Calculated properties

| formula | symmetry | functional | remark | Cu2AlS3–Cu2GaS3 mixing energy (Imm2 endmembers as reference) [meV/atom] |
|---|---|---|---|---|
| Cu4AlGaS6 | Cm | r2SCAN+SOC | doubtful: it includes the strain energy of another functional's geometry | 0.547 |